{"compound": "orthorhombic Ce2U2B3C5", "space_group": "Pmm2", "method": "MS-B86bl", "remark": "doubtful: it includes the strain energy of another functional's geometry", "enthalpy of formation [eV/atom]": -0.31}
{"compound": "rhombohedral intermetallic Au3Al2", "space_group": "R-3m", "method": "OFR2", "remark": "doubtful: it includes the strain energy of another functional's geometry", "enthalpy of formation [eV/atom]": -0.25}
{"compound": "monoclinic chromium aluminum indium selenide Cr2AlInSe6", "space_group": "Cm", "method": "r²SCAN+rVV10", "enthalpy of formation [eV/atom]": -0.80}
{"compound": "Sr2Pd2Ga", "space_group": "Fdd2", "method": "DFT (PBEsol)", "enthalpy of formation [eV/atom]": -0.67}
{"compound": "monoclinic silver fluoride Ag5F6", "space_group": "C2/m", "method": "DFT (PBEsol)", "enthalpy of formation [eV/atom]": -0.91}
{"compound": "trigonal tantalum iron telluride TaFeTe2", "space_group": "P3m1", "system": "2D sheet, number of layers: 1", "method": "rVV10", "enthalpy of formation [eV/atom]": -0.06}
{"compound": "monoclinic tungsten indium oxide WInO4", "space_group": "P21/c", "method": "r²SCAN+rVV10", "enthalpy of formation [eV/atom]": -2.05}
{"compound": "orthorhombic intermetallic Mn2Pt6Ni", "space_group": "Fmmm", "method": "HSE06 hybrid DFT", "remark": "not the ground state; doubtful: it includes the strain energy of another functional's geometry", "enthalpy of formation [eV/atom]": -0.48}
{"compound": "orthorhombic Ba5SeS3Te", "space_group": "Imm2", "method": "r2SCAN meta-GGA", "enthalpy of formation [eV/atom]": -2.33}
{"compound": "V5Mo4", "space_group": "I4/mmm", "method": "r2SCAN meta-GGA", "enthalpy of formation [eV/atom]": -0.11}
{"compound": "tetragonal Mo5B2P", "space_group": "I4/mcm", "method": "SOGGA11", "enthalpy of formation [eV/atom]": -0.39}
{"compound": "cubic zinc tin oxide Zn6SnO8", "space_group": "Fm-3m", "method": "AM05", "enthalpy of formation [eV/atom]": -1.41}
{"compound": "Mg2Zn3S2O3", "space_group": "P1", "method": "HSE06 hybrid DFT", "enthalpy of formation [eV/atom]": -1.61}
{"compound": "Cr8B3C", "space_group": "P422", "method": "TPSS", "remark": "doubtful: it includes the strain energy of another functional's geometry", "enthalpy of formation [eV/atom]": -0.29}
{"compound": "tetragonal copper germanide Cu3Ge", "space_group": "I4/mmm", "method": "PET-MAD-S 1.6 (machine-learned potential)", "enthalpy of formation [eV/atom]": 0.04}
{"compound": "Ag2SnSe2Te", "space_group": "Cmc21", "method": "PET-OMAD-S (machine-learned potential)", "enthalpy of formation [eV/atom]": -0.14}